Simulation summary

chalcopyrite CuGaS2, r2SCAN-optimized structure | r2SCAN with independent particles and G0W0's gap, where absorption reaches 1 per μm | theoretical optical bandgap 2.27 eV; vs measured: band gap = 2.43 eV (chalcopyrite, 300 K)